Simulation summary

compound	system	theory	remark	result
H loss from cyclo[C(CHCH3)CHCHCHCH]* to the surface, giving cyclo[C(CCH3)CHCHCHCH]* + H*, on Co/Si-terminated CoSi2(110)	-	rev-vdW-DF2	this method missed its lab check	activation barrier from the adsorbed reactant 1.08 eV; energy of the transition state relative to the gas-phase reactant -1.14 eV
HCOOH* dissociation to COOH* + H* on CH2CHCH2/Rh(111) with 3.0 CH2CHCH2 species/nm²	supercell area of 1.01 nm²	optB88-vdW//rev-vdW-DF2	the same calculation in rev-vdW-DF2 missed its lab check on clean surfaces' barriers	activation barrier from the adsorbed reactant 0.40 eV